Computed values

V3Rh4Ge in P21 by DFT-r2SCAN -> density of states at the Fermi level 0.32 per eV per atom
Sc₄Sb₂N in I4/mmm by DFT-r2SCAN -> density of states at the Fermi level 0.76 per eV per atom
MnPt9Sb2 in P4/mmm by DFT-r2SCAN -> density of states at the Fermi level 0.36 per eV per atom
Ca-Rh-Pd-Zn compound Ca₂RhPdZn in Imm2 by DFT-r2SCAN -> density of states at the Fermi level 0.35 per eV per atom